Computed values

We ran GW (G0W0@PBE) on AlSb and found that its calculated bandgap energy is 1.77 eV. In experiments on AlSb (F-43m), the band gap is 1.6 eV (sphalerite, 298 K).

When HfSnGe4Si2O16 [C2/m] is calculated with HSE06@PBE, the calculated bandgap energy is 4.02 eV.

When Tl2KVF6 [Fm-3m] is calculated with DFT (r2SCAN), the calculated bandgap energy is 0.00 eV.

We ran PBE0@PBE on cubic SrZrO3 [Pm-3m] (3 GPa) and found that its calculated bandgap energy is 5.98 eV.

We ran vdW-DF-C09 on Pb2Ti2P3Cl3 [P-6m2] and found that its calculated bandgap energy is 0.00 eV.

When Ti2AlCu [P4mm] (in the Ti2CoCu lattice) is calculated with DFT-PBEsol, the calculated bandgap energy is 0.00 eV.

We ran PW91 on HfZrW4 [F-43m] and found that its calculated bandgap energy is 0.00 eV.

We ran GW (G0W0@PBE) on rock-salt AgCl and found that its calculated bandgap energy is 2.23 eV. As measured, AgCl (Fm-3m) has a band gap of 3.25 eV (indirect).

When NaBiHf2O6 [P4/mmm] (20 GPa) is calculated with DFT (r2SCAN), the calculated bandgap energy is 2.87 eV.

When Sb2S2Te [I4/mmm] is calculated with LAK, the calculated bandgap energy is 0.00 eV.

When BaBiO2Br [I4mm] (under uniaxial strain of +2% in the [110] direction) is calculated with GW (G0W0@PBE), the calculated bandgap energy is 2.59 eV.

We ran HSE06@PBE on InB7N8 [Amm2] (2 GPa) and found that its calculated bandgap energy is 1.53 eV.